transition-state theory on rev-vdW-DF2//r2SCAN+rVV10 gives the reaction H2S(g) → SH* + H* (dissociative adsorption; SH goes to the In atom and H to the P atom) at the two atoms of one dimer (bare In and bare P) on clean InP(001)-2×4 with mixed dimers (2.77 nm² cell) (remark: r2SCAN+rVV10 missed its lab check on barriers) a log10 r (r in s⁻¹ per free site), from the gas phase at 1 Torr and 400 °C of 3.6, a log10 r (r in s⁻¹ per free site), from the gas phase at 1 Torr and 550 °C of 3.4, a log10 r (r in s⁻¹ per free site), from the gas phase at 1 Torr and 700 °C of 3.4, a log10 of the surface reaction rate constant in s⁻¹, starting from the adsorbed state, at 400 °C of 9.7, a log10 of the surface reaction rate constant in s⁻¹, starting from the adsorbed state, at 550 °C of 10.0 and a log10 of the surface reaction rate constant in s⁻¹, starting from the adsorbed state, at 700 °C of 10.2.
PBEsol on r2SCAN geometries predicts that migration of the Ru interstitial in MoSi₂ (space group I4/mmm) (remark: not checked against measurements) has a migration barrier within the (001) plane of 2.18 eV and a migration energy for three-dimensional diffusion of 2.68 eV.
transition-state theory on HSE06-D3(BJ)//r2SCAN+rVV10 gives the etch step Cl2(g) → Cl (on 1 O) + Cl (on 1 Sn) (Cl2 breaking its Cl-Cl bond) on clean rutile SnO₂(110) surface (1.29 nm² surface cell) (remark: not checked against measurements; sensitive to the slab's thickness) a log₁₀ of the barrier-crossing rate (s⁻¹ per free site) from the gas phase at 600 °C and 1 Torr of 4.4, a log10 k (k in s⁻¹, reaction from the adsorbed state, 25 °C) of 8.6, a log10 k (k in s⁻¹, reaction from the adsorbed state, 250 °C) of 10.2 and a log10 k (k in s⁻¹, reaction from the adsorbed state, 600 °C) of 11.0.
r2SCAN predicts that an O atom (bonded to 3 In and 1 Ga; 2.64 Å from the defect) at interstitial H (charge -1; as a hydroxyl; nearest metals Zn at 2.3 Å, Ga at 2.5 Å, In at 2.5 Å, Zn at 2.7 Å and Ga at 2.8 Å) in amorphous In-Ga-Zn oxide (In:Ga:Zn = 4:1:1) (remark: not checked against measurements; a learned potential made the glass; it may ionize in a larger cell; metals trap two of the electrons, and in HSE06 such forms are almost never as stable as charge +1; without the cell's charged background, about 0.2 eV higher per unit of positive charge; with the core hole its sign may differ) has an O 1s binding energy shift in the initial-state approximation, relative to the O mean in the pristine film of -0.03 eV and an initial-state ΔBE(O 1s) vs. the same atom without the defect of -0.09 eV.
RPBE//rev-vdW-DF2 gives SiClOC(CH3)(CHC(CH3)(O)) adsorbed on Co/Si-terminated CoSi2(110) (remark: the same calculation in rev-vdW-DF2 missed its lab check) a ΔE_form against gas-phase CH₄, H₂O, SiH₄, HCl and H₂ of 4.86 eV.
rev-vdW-DF2 predicts that Rh(211): cyclo[CH(O)CH₂CH₂CHCHCH₂CH₂CH]* → cyclo[CCH₂CH₂CH(O)CHCH₂CH₂CH]* + H* (remark: this method missed its lab check) has an Ea from the adsorbed reactant of 0.39 eV.
r2SCAN predicts that an O atom (bonded to 1 In and 3 Zn; 3.01 Å from the defect) at an O vacancy holding one H (charge +1; as H on metal; the missing O was bonded to 1 In and 3 Zn; nearest metals Zn at 1.7 Å, In at 2.1 Å, Zn at 2.2 Å, Zn at 2.5 Å and Zn at 3.1 Å) in amorphous In-Zn oxide (In:Zn = 1:3) (remark: not checked against measurements; a learned potential made the glass; without the cell's charged background, about 0.2 eV higher per unit of positive charge; with the core hole its sign may differ) has an O 1s binding energy shift in the initial-state approximation, relative to the O mean in the pristine film of 0.73 eV and an initial-state ΔBE(O 1s) vs. the same atom without the defect of 0.32 eV.
DD-PBE0 on HSE06 geometries predicts that an Al atom occupying a Ti lattice site (Al_Ti) in antiferrodistortive SrTiO₃ (charge +1, spin 1, about C1 symmetry, nucleus: Al with 6 O at 1.87 to 1.94 Å, part of the defect, 1.94 Å from the atom with the most spin) (remark: some of the distortion may be the host's own) has a ²⁷Al CQ of -2.46 MHz and a spin density integrated over the atom's Voronoi cell of -0.017 electrons.
ωB97X-D3(BJ) predicts that gaseous AlMe3(PH3) (name: trimethyl(phosphine)aluminium) has a Hirshfeld charge q(Al) of 0.41 e, a Hirshfeld fragment charge per coordinated methyl group of -0.23 e and a q_Hirshfeld(PH3) of 0.28 e.
rev-vdW-DF2 gives the splitting of adsorbed IrF into iridium and fluorine adatoms on the (111) face of iridium already covered with 16.5 silicon atoms per square nanometer (surface cell area 1.03 nm²) (remark: the layer has a lower arrangement that the search missed; the barrier may be far too high, as the path may not begin at the reactant's lowest pose; the surface itself rearranges; counts from the reactant's rearranged layer; the top may be too high, as its layer is in a higher form than the reactant's; the layer is metastable) a length of the breaking Ir-F bond in the transition state of 2.09 Å, an imaginary frequency of the transition state (magnitude, rigid slab) of 23 1/cm, a net Bader charge of the adsorbate at the transition state of -1.79 e and an E_ZPE(TS) − E_ZPE(IS) of -0.02 eV.
r2SCAN gives GaAs (space group F4̄3m) (under [210] uniaxial tensile stress) a small-strain Young's modulus of 106 GPa.
PBEsol + Boltzmann transport with a constant relaxation time gives ScPtGa (space group Pnma) (r2SCAN structure, axes b < a < c) (remark: the same calculation in r2SCAN missed its lab check on Hall coefficients for a constant mean free path; a component's sign depends on the scattering that is assumed; so anisotropic that a polycrystal's value can lie far from the mean) an initial slope dρ_H/dB of the ordinary Hall resistivity for B ∥ a at 295 K (negative if electron-like) of 5.06 ×10⁻¹⁰ m³/C, a normal Hall coefficient at 295 K (low field along b, negative for n-type conduction) of 1.72 ×10⁻¹⁰ m³/C, a low-field ordinary RH (295 K, H ∥ c) of 0.887 ×10⁻¹⁰ m³/C and a direction-averaged ordinary low-field Hall coefficient RH at 295 K (negative for electrons) of 2.56 ×10⁻¹⁰ m³/C.
ωB97M-V//ωB97X-D3(BJ) predicts that the gas-phase dissociation GaH2Me⁺ → GaH2⁺ + CH3 (remark: not checked against measurements) has an energy of dissociation at 0 K of 0.86 eV.
r2SCAN predicts that an In atom (with a share of the trapped electrons; neighbours O at 2.08, 2.10 and 2.11 Å; nearest metal In at 2.95 Å; 6.15 Å from the defect) at an O vacancy holding one H (charge -1; as H on metal; the missing O was bonded to 3 In; nearest metals In at 1.9 Å, In at 2.0 Å, In at 2.2 Å, Zn at 3.0 Å and In at 3.1 Å) in amorphous InGaZnO4 (remark: such values missed their lab check, which had only other elements; a learned potential made the glass; it may ionize in a larger cell; metals trap two of the electrons, and in HSE06 such forms are almost never as stable as charge +1) has a ¹¹⁵In quadrupole coupling C_Q (eQV_zz/h) of 124 MHz and an electric field gradient asymmetry parameter of 0.25.
rev-vdW-DF2 gives the (101) surface of Pt2Si (space group I4/mmm) (outer planes as cut: Si/Pt/Pt/Si at depths of 0.0/0.8/2.5/3.3 Å, axes: 4.0 × 4.0 × 6.0 Å) (remark: not checked against measurements) a surface energy per unit area (at mid-range chemical potentials) of 1.89 J m⁻², a surface energy per unit area (Si-poor limit) of 2.30 J m⁻² and a surface energy per unit area (Si-rich limit) of 1.48 J m⁻².
RPBE predicts that Mo→Al substitution (Mo in place of Al) at the Σ3 (111)[11̄0] symmetric tilt GB in CsCl-structure NiAl (solute coverage of one atom per 0.57 nm²) (remark: not checked against measurements) has a change in ideal work of separation per segregant atom, Rice-Wang thermodynamic model, segregant at its most favourable site on either fracture surface (negative if embrittling) of -0.04 eV.